- gallium phosphide (GaP), (110) surface, 5.8 Å thick layer: HSE06@PBE electron affinity 4.82 eV; vs experimental value: electron affinity = 3.45 eV (single crystal, (110) face, cleaved surface, approximate preliminary value, photoemission)
- rutile WO2 (P42/mnm), (001) surface, 5.4 Å film: DFT-PBE mean distance to the nearest neighbour 1.918 Å, distance between the film's outermost nuclei 3.931 Å, shortest distance between two atoms 1.898 Å
- In4AlP5 (Imm2), (100) surface, 4.1 Å film: DFT-PBE mean distance to the nearest neighbour 2.436 Å, distance between the film's outermost nuclei 2.694 Å, shortest distance between two atoms 2.310 Å
- InScNBi (P3m1): DFT-PBE computed band gap 0.00 eV